Simulation summary

B3LYP-D4/C-PCM with 12 explicit outer waters predicts that aqueous [Co(H3SiO4)2(H2O)4] (octahedral, quartet, ligand bound by 2 O, protonated at O ×6; ligand, in any protonation state: silicate) has a mean Co–O_ligand bond distance of 2.081 Å, an average Co–Ow bond distance of 2.187 Å, a H-bond count with outer waters (solute as donor) of 10 and a total number of HBs accepted from the outer solvating waters of 7.
B3LYP-D4/C-PCM with 12 explicit outer waters gives [Co(HO2)(OH)(H2O)4] (solvent: water) (octahedral, quartet, ligand bound by 1 O, protonated at O; ligand, in any protonation state: peroxide) a mean Co–O_ligand bond distance of 2.035 Å, an average Co–O(hydroxide) bond length of 2.050 Å, an average Co–Ow bond distance of 2.205 Å, a H-bond count with outer waters (solute as donor) of 8 and a total number of HBs accepted from the outer solvating waters of 8.
B3LYP-D4/C-PCM with 12 explicit outer waters gives Co(H3SiO4)(H2O)5⁺ (aq) (octahedral, quartet, ligand bound by 1 O, protonated at O ×3; ligand, in any protonation state: silicate) a mean Co–O_ligand bond distance of 2.032 Å, an average Co–Ow bond distance of 2.166 Å, a H-bond count with outer waters (solute as donor) of 10 and a total number of HBs accepted from the outer solvating waters of 5.
B3LYP-D4/C-PCM with 12 explicit outer waters predicts that aqueous [Co(CO3)(H2O)4] (octahedral, quartet, ligand bound by 2 O; ligand, in any protonation state: carbonate) has a mean Co–O_ligand bond distance of 2.136 Å, an average Co–Ow bond distance of 2.139 Å, a H-bond count with outer waters (solute as donor) of 7 and a total number of HBs accepted from the outer solvating waters of 5.